{"compound": "TaPd", "space_group": "#129", "method": "WC", "remark": "doubtful: it includes the strain energy of another functional's geometry", "ΔEf [eV/atom]": -0.37}
{"compound": "SrVF₆", "space_group": "#166", "method": "DFT-r2SCAN", "ΔEf [eV/atom]": -3.60}
{"compound": "Pb₄HgS₄Te", "space_group": "#87", "method": "MACE-MPA-0 (machine-learned potential)", "ΔEf [eV/atom]": -0.41}
{"compound": "In₂CoNiSn₂", "space_group": "#160", "method": "DFT-PBEsol", "ΔEf [eV/atom]": -0.15}
{"compound": "Mg₂Sc₂Pd₃Pt₉", "space_group": "#8", "system": "ordered Cm structure with 33% unlike-atom pairs", "method": "optB88-vdW", "remark": "doubtful: it includes the strain energy of another functional's geometry", "ΔEf [eV/atom]": -0.83}
{"compound": "Mg₂HfGeO₆", "space_group": "#146", "system": "ordered R3 structure with 54% unlike-atom pairs", "method": "MACE-MPA-0 (machine-learned potential)", "ΔEf [eV/atom]": -2.74}
{"compound": "Nb₂WMoCo₈", "space_group": "#156", "method": "optB88-vdW", "remark": "doubtful: it includes the strain energy of another functional's geometry", "ΔEf [eV/atom]": -0.09}
{"compound": "Co₃Ru", "space_group": "#187", "method": "PET-OMat-S (machine-learned potential)", "ΔEf [eV/atom]": 0.11}
{"compound": "Sc3Pd", "space_group": "Cmcm", "method": "PET-OMat-S (machine-learned potential)", "ΔEf [eV/atom]": -0.45}
{"compound": "Zr₄MoC₄", "space_group": "#87", "method": "DFT-PBEsol", "ΔEf [eV/atom]": -0.74}
{"compound": "Rb₄KNaLi₂Te₄", "space_group": "#121", "method": "DFT-PBEsol", "ΔEf [eV/atom]": -0.97}
{"compound": "Mg₄Rh₂PtAu", "space_group": "#166", "method": "PET-OMAD-S (machine-learned potential)", "ΔEf [eV/atom]": -0.58}